With a calculation of effective masses (r²SCAN on HSE06's structure, without spin-orbit coupling), we obtain for zinc aluminum selenide (space group Fd-3m) an average hole effective mass of 0.56 m_0, a DOS effective mass of electrons mde of 0.48 m_0, a minimum directional electron effective mass of 0.36 m_0, a largest principal value of the conduction-band effective mass tensor of 0.36 m_0, an energy separation to the next conduction band at the CBM of 0.03 eV and a density of states effective mass of holes mdh of 4.45 m_0.
With r²SCAN+rVV10, we obtain for Ba2Sb (barium antimonide) (space group I4/mmm) a planar-surface αs of 68 %, a −ε1/ε2 at 633 nm of 0.00, a reflectance R at λ = 633 nm of 33 %, a luminous transmittance in daylight (10 nm film) of 40 %, a difference in %R between polarizations (λ = 633 nm) of 7 points and an intermediate-to-maximum principal plasma frequency ratio of 1.
Calculations on K3AuSe2 (potassium gold selenide) (space group R-3c) with r²SCAN+rVV10 yield a ρ_calc of 3.85 g cm⁻³, an E_compound − E_competing phases of -48 meV per atom and an atomization energy per atom of 3.09 eV per atom.
With r²SCAN, we obtain for VFeIrBe (space group F-43m) a net magnetic moment μ of 0.00 Bohr magnetons per atom.